DFT results

Y4ZnGa3 intermetallic in Pmm2, Si_Ga center (site 3 of 3), 1-in-12 replacement by GGA-PBEsol => density of states within about 0.4 eV of the Fermi level 0.959 states/eV per atom
Pd3Au2Al intermetallic in Cmmm, Zn_Pd center (13-fold site), 8.33% Zn-doped by optB88-vdW => density of states within about 0.4 eV of the Fermi level 0.300 states/eV per atom
Y8Ge3SbTe4 in R-3m, N_i^{×} center, 32-atom supercell by LDA => density of states within about 0.4 eV of the Fermi level 0.202 states/eV per atom
LuPdSn in P31m, Y substituting for Lu, 1 in 9 by r²SCAN+D3(BJ)+SOC => density of states within about 0.4 eV of the Fermi level 0.382 states/eV per atom
ZrHf3S7Te in Pm, Zr_Hf^{×} center (next to 4 S), 24-atom supercell by LDA => density of states within about 0.4 eV of the Fermi level 0.145 states/eV per atom
Ti2NbTa2C5 (titanium niobium tantalum carbide) in R-3m by HSE => density of states within about 0.4 eV of the Fermi level 0.235 states/eV per atom
Cu3Pt2Ag4 intermetallic in Fmm2 by WC => density of states within about 0.4 eV of the Fermi level 0.363 states/eV per atom
Ru4Al3B2 (ruthenium aluminum boride) in P4/mmm by r²SCAN+SOC => density of states within about 0.4 eV of the Fermi level 0.255 states/eV per atom
Hf3C2Sn in P63/mmc, B_i^{×} center, 36-atom supercell by HSE => density of states within about 0.4 eV of the Fermi level 0.247 states/eV per atom
ScTaGa intermetallic in P4/nmm, Si_Ga center, 1-in-8 replacement by r²SCAN => density of states within about 0.4 eV of the Fermi level 0.579 states/eV per atom
Ag5Pb2O6 (silver lead oxide) in P-31m, As_Pb center, 16.7% As-doped by GGA-PBEsol => density of states within about 0.4 eV of the Fermi level 0.140 states/eV per atom
Y4Zn3In intermetallic in R-3m, Hg_In center, 1-in-4 replacement by r²SCAN+SOC => density of states within about 0.4 eV of the Fermi level 0.705 states/eV per atom
WCr in Pm-3m by GGA-PBEsol => density of states within about 0.4 eV of the Fermi level 0.559 states/eV per atom
6R-TaSe2 in R3m, Zr substituting for Ta (site 1 of 2), 1 in 8 by optB88-vdW (remark: doubtful: the cells may differ in a second way, such as a distortion that only some of them made, so their differences needn't come from the stated change) => density of states within about 0.4 eV of the Fermi level 0.503 states/eV per atom
Pd3Ni5 intermetallic in Cmmm by r²SCAN => density of states within about 0.4 eV of the Fermi level 1.165 states/eV per atom, spin polarisation near the Fermi level -75.02 %, largest spin moment on one atom 0.881 μB
BaAu12 intermetallic in C2/m, In_Au center (site 2 of 3), 1-in-24 replacement by r²SCAN+D3(BJ)-ATM+SOC => density of states within about 0.4 eV of the Fermi level 0.270 states/eV per atom
SnSi3 (tin silicide) in P3m1, Al_Sn center (site 2 of 2), 1-in-8 replacement by TM => density of states within about 0.4 eV of the Fermi level 0.105 states/eV per atom
CaRh3O4 (calcium rhodium oxide) in Pm-3n by HSEsol => density of states within about 0.4 eV of the Fermi level 0.404 states/eV per atom
WPt6Ag intermetallic in P4/mmm by MS-B86bl => density of states within about 0.4 eV of the Fermi level 0.678 states/eV per atom
Fe14ZnGe (iron zinc germanide) in Cmmm, V_Fe^{×} center (site 1 of 6), 32-atom supercell by r²SCAN => density of states within about 0.4 eV of the Fermi level 0.602 states/eV per atom, spin polarisation near the Fermi level -45.18 %, net spin moment of the cell 71.42 μB, largest spin moment on one atom 2.951 μB
Hf2Nb3C5 (hafnium niobium carbide) in C2/m, Ta_Nb center (site 1 of 2), 1-in-9 replacement by r²SCAN => density of states within about 0.4 eV of the Fermi level 0.277 states/eV per atom
LaNiCu11 in P-1, neutral Cu vacancy (next to 12 Cu, 1 La and 1 Ni), 26-atom cell by HSE => density of states within about 0.4 eV of the Fermi level 0.274 states/eV per atom
SrRuO3 (strontium ruthenium oxide) in C2221 by GGA-PBEsol => density of states within about 0.4 eV of the Fermi level 0.603 states/eV per atom
Hf2GaAl3 intermetallic in R-3m, Mn_Hf center, 1-in-8 replacement by GGA-PBEsol => density of states within about 0.4 eV of the Fermi level 0.382 states/eV per atom, spin polarisation near the Fermi level -1.48 %, net spin moment of the cell 2.717 μB, largest spin moment on one atom 3.231 μB
Au7Ag5 intermetallic in C2/m by r²SCAN+SOC (remark: doubtful) => density of states within about 0.4 eV of the Fermi level 0.251 states/eV per atom
Li2CuRhO4 (lithium copper rhodium oxide) in P2/m, Al_Cu center, 1-in-4 replacement by LDA => density of states within about 0.4 eV of the Fermi level 0.490 states/eV per atom, spin polarisation near the Fermi level -8.74 %, net spin moment of the cell 0.834 μB, largest spin moment on one atom 0.285 μB
LaPt4Ag intermetallic in F-43m, Au_Ag center, 1-in-4 replacement by GGA-PBEsol => density of states within about 0.4 eV of the Fermi level 0.562 states/eV per atom
Mg2In9Sn in P4/mmm, Al substituting for Mg, 1 in 4 by r²SCAN => density of states within about 0.4 eV of the Fermi level 0.416 states/eV per atom
Pt4Cd4Si3Ge in Pm by r²SCAN+rVV10 => density of states within about 0.4 eV of the Fermi level 0.296 states/eV per atom
RhSn2 intermetallic in I4/mcm, Ir_Rh center, 1-in-8 replacement by HSE => density of states within about 0.4 eV of the Fermi level 0.286 states/eV per atom
RhPtAg intermetallic in P4/nmm, Cu_Ag center, 25% Cu-doped by HSE => density of states within about 0.4 eV of the Fermi level 0.579 states/eV per atom
TiPtSi (titanium platinum silicide) in P63mc, Au_Pt center, 1-in-12 replacement by r²SCAN+SOC => density of states within about 0.4 eV of the Fermi level 0.433 states/eV per atom